Computed values

Crystal, Symmetry, Case, Theory, Remark, ¹⁹⁵Pt dipolar hyperfine constant A_dip (A_∥ = A_iso + 2A_dip) [MHz]
diamond cubic Si, No. 227, "substitutional S impurity paired with a substitutional Pt impurity, charge -1, spin 1/2, about Cs symmetry, nucleus: Pt with 4 Si at 2.35 to 2.79 Å and 1 S at 2.40 Å, part of the defect and with the most spin", HSE06, "transition-metal guests' couplings missed their lab check; this charge is never the stable one; the orbital term is left out, and may be large", 267